Calculated properties

| crystal | symmetry | functional | ΔH_f [eV atom⁻¹] |
|---|---|---|---|
| Cu₆Au₅Zn | Immm | r²SCAN | -0.07 |